Calculated properties

According to r²SCAN+rVV10, a surface Ti atom (bonded to 8 Si, and to N of the adsorbate; 0.1 Å below the adsorbate-free surface's top heavy atom) beside reacted N2O (split into N2 (on Ti) and O (on Si and Ti)) on pristine (001) facet of C54-type TiSi2 (0.64 nm⁻² coverage) (remark: the thin slab distorts; the surface is metastable, as it has a lower form; other products may be lower) has a shortest bond length Ti-Si of 2.52 Å, a longest bond length Ti-Si of 2.85 Å and a bond length Ti-N (to the adsorbate) of 2.13 Å.